Relaxed structures from a DFT study of Al on Mg's site next to Ti on Mg's site in MgO (Fm-3m)

They can include metastable forms, forms that only their symmetry keeps from distorting, and reference structures, such as a clean host or a free molecule. Many lattices were held, and may come from another functional. Learned potentials proposed many of the starting structures, and made any amorphous part.

A supercell with the defect (1 Al, 78 Mg, 80 O and 1 Ti atoms, net moment 3 μB), relaxed in HSE06:
160
Lattice="4.2038 8.4076 -8.4076 8.4076 8.4076 4.2038 8.4076 -8.4076 4.2038" pbc="T T T"
Mg 4.202 6.297 -6.297
O 6.299 6.303 -6.302
Mg 6.302 8.408 -6.285
Al 12.591 0.001 -4.184
O 12.596 1.989 -4.189
O 8.42 2.096 -4.204
Mg 10.501 2.113 -4.203
Mg 4.202 4.202 -4.202
O 6.309 4.206 -4.207
Mg 8.408 4.208 -4.206
O 10.519 4.196 -4.206
O 4.205 6.32 -4.212
Mg 6.309 6.302 -4.204
O 8.408 6.308 -4.211
Mg 10.51 6.305 -4.21
O 6.291 8.408 -4.215
Mg 8.408 8.408 -4.211
O 10.509 8.408 -4.218
O 8.408 10.508 -4.211
Mg 10.51 10.511 -4.21
O 10.519 12.621 -4.207
O 12.596 14.828 -4.189
O 12.577 0.001 -2.199
Mg 6.333 0.001 -2.112
O 8.42 0.001 -2.109
Mg 10.494 0 -2.087
Mg 4.19 2.089 -2.11
O 6.322 2.114 -2.103
Mg 8.409 2.113 -2.099
O 10.509 2.103 -2.103
Mg 12.61 2.112 -2.093
O 14.707 2.106 -2.098
O 2.097 2.232 -2.096
O 4.217 4.22 -2.102
Mg 6.308 4.205 -2.101
O 8.411 4.211 -2.103
Mg 10.509 4.21 -2.099
O 12.612 4.195 -2.114
Mg 14.715 4.203 -2.102
O 6.311 6.312 -2.103
Mg 8.416 6.311 -2.105
O 10.512 6.295 -2.12
Mg 12.611 6.311 -2.103
O 14.719 6.304 -2.102
Mg 6.316 8.408 -2.099
O 8.404 8.408 -2.119
Mg 10.522 8.408 -2.134
O 12.632 8.408 -2.125
Mg 14.716 8.408 -2.103
O 16.83 8.408 -2.092
Mg 8.415 10.506 -2.105
O 10.512 10.522 -2.12
Mg 12.611 10.506 -2.103
O 14.719 10.512 -2.102
Mg 10.509 12.607 -2.099
O 12.612 12.622 -2.114
Mg 14.715 12.613 -2.102
O 10.543 8.408 -0.132
O 10.511 -4.191 -0.011
Mg 6.308 -2.1 -0.007
O 8.412 -2.101 0.001
Mg 10.509 -2.105 -0.002
Mg 4.213 0 -0.044
O 6.32 0.001 0.002
Mg 8.408 0.001 0.004
O 10.519 0.001 -0.004
Mg 12.609 0.001 0.017
Mg 2.102 2.095 -0.018
O 4.195 2.09 -0.002
Mg 6.308 2.101 -0.007
O 8.412 2.102 0.001
Mg 10.508 2.106 -0.002
O 12.612 2.089 -0.008
Mg 14.717 2.107 0
Mg 4.202 4.202 -0.005
O 6.308 4.205 0.001
Mg 8.414 4.209 0.004
O 10.511 4.192 -0.011
Mg 12.61 4.207 0.002
O 14.716 4.203 -0.003
Mg 16.816 4.201 -0.003
Mg 6.312 6.308 0.004
O 8.409 6.32 0.009
Mg 10.517 6.32 0.013
O 12.617 6.298 -0.008
Mg 14.713 6.307 0.002
O 16.828 6.313 0
Mg 18.909 6.296 0.001
Mg 8.45 8.408 -0.01
Mg 12.615 8.408 -0.004
O 14.734 8.408 -0.018
Mg 16.805 8.408 0.001
O 19.013 8.408 0.032
Mg 10.517 10.496 0.014
O 12.617 10.519 -0.007
Mg 14.713 10.509 0.002
O 1.889 0 0.115
O 4.205 -4.2 2.1
Mg 6.305 -4.203 2.097
O 8.396 -4.2 2.113
Mg 10.513 -4.179 2.1
Mg 4.199 -2.099 2.095
O 6.303 -2.1 2.098
Mg 8.404 -2.098 2.101
O 10.513 -2.096 2.102
Mg 12.62 -2.1 2.105
O 4.19 0.001 2.081
Mg 6.302 0.001 2.093
O 8.413 0.001 2.101
Mg 10.513 0.001 2.106
O 12.619 0.001 2.105
Mg 4.199 2.1 2.095
O 6.303 2.101 2.098
Mg 8.404 2.099 2.101
O 10.513 2.097 2.102
Mg 12.62 2.101 2.105
O 14.719 2.096 2.101
O 4.205 4.201 2.1
Mg 6.305 4.204 2.097
O 8.396 4.201 2.113
Mg 10.513 4.18 2.1
O 12.624 4.188 2.101
Mg 14.715 4.203 2.102
O 16.819 4.198 2.1
O 10.504 6.176 2.108
O 6.301 6.302 2.107
Mg 8.425 6.313 2.102
Mg 12.598 6.32 2.094
O 14.73 6.294 2.101
Mg 16.817 6.296 2.104
O 18.917 6.306 2.101
Ti 10.507 8.408 2.104
O 12.741 8.408 2.068
O 8.291 8.408 2.313
Mg 8.41 -4.186 4.202
O 10.499 -4.2 4.216
O 8.41 -2.098 4.199
Mg 10.512 -2.098 4.208
O 12.615 -2.099 4.206
Mg 8.414 0.001 4.198
O 10.521 0.001 4.202
Mg 12.618 0.001 4.204
O 14.733 0.001 4.215
O 8.41 2.099 4.199
Mg 10.512 2.099 4.208
O 12.615 2.1 4.206
Mg 14.72 2.1 4.208
O 16.817 2.089 4.212
Mg 8.41 4.187 4.201
O 10.499 4.201 4.215
Mg 12.61 4.207 4.199
O 14.716 4.204 4.205
Mg 16.821 4.2 4.208
Mg 10.509 6.314 4.186
O 12.603 6.319 4.201
Mg 12.612 -2.109 6.304
Mg 14.694 0.001 6.307
Mg 12.612 2.11 6.304
O 14.709 2.107 6.311
Mg 16.833 2.095 6.305
